Simulation summary

hydroxylated (101) face of α-cristobalite SiO2 with 4.9 OH nm⁻² present as single silanols, band of the O-H stretch of OH bonded to Si (one mode per cell) at the reacting site after the step O-HfCl3* + tBuOH → O-HfCl2(OtBu)* + HCl (earlier: HfCl4 binds at O-H and loses Cl as HCl), 1.6 nm² cell by rev-vdW-DF2 (remark: the product may have lower forms) => mean internuclear distance r of the bonds taking part in the stretch 0.974 Å